Q: What does a mean-field microkinetic model on rev-vdW-DF2 (worse than guessing on published processes) give for thermal ALD of MoSi2 on Si-terminated hexagonal MoSi2(10-11) from Mo((CH3)3CN)2(N(CH3)2)2, then SiCl4, then H2 (doses: 10 Pa for 2 s then 100 Pa for 10 s then 100 Pa for 10 s, with 5 s purges) (remark: this model missed its lab check; growth from the precursor alone may be false; the model has no sink for the precursor's carbon, so any that stays limits growth; some by-products' volatility is assumed; saturation is unsure, as dense layers rebuild the surface; no growth of MoSi2, with solid Si3N4 favoured; that may be false, as this functional puts deposition too far uphill)?
A: The net Mo gain per ALD cycle at a substrate temperature of 100 °C is 0.00 atoms/nm², the net Si gain per ALD cycle at a substrate temperature of 100 °C is 0.00 atoms/nm², the net Mo gain per ALD cycle at a substrate temperature of 300 °C is 0.00 atoms/nm², the net Si gain per ALD cycle at a substrate temperature of 300 °C is 0.037 atoms/nm², the net Mo gain per ALD cycle at a substrate temperature of 400 °C is 0.00 atoms/nm² and the net Si gain per ALD cycle at a substrate temperature of 400 °C is 0.0083 atoms/nm².